Calculated properties

ωB97M-V/SMD//B3LYP-D4 with no outer waters run on aqueous [Sn(C2H3N3)(OH)(H2O)2]⁺, distorted seesaw, singlet, ligand bound by 1 ring N, protonated at ring N; ligand, in any protonation state: 1,2,4-triazole finished: Sn–ligand Wiberg bond order (ring N donor) = 0.39, bond order between tin and coordinated OH⁻ from Wiberg analysis = 0.65, minimum tin–water Wiberg bond index = 0.23, maximum tin–water bond order (Wiberg) = 0.24